a-HfO2 with a surface OH coverage of 6.7 per nm², reaction O-H* + HfCp(OMe)3 → O-Hf(OMe)3* + CpH (HfCp(OMe)3 = (cyclopentadienyl)trimethoxohafnium) at a full inhibitor layer of acetic acid (bound by AcOH + OH* → C2H3O2* + H2O; 6.7 per nm²), less one molecule per cell,, supercell area 1.19 nm², p_gas = 10 Pa / transition-state theory on optB88-vdW//r²SCAN+rVV10 (remark: not checked against measurements; a surface atom is drawn up, over an unknown barrier; an unconfirmed saddle; one patch of a glass that a learned potential made; with estimated vibrations) / log10 of the rate constant of the reaction from the adsorbed state in s⁻¹ (250 °C) -5.6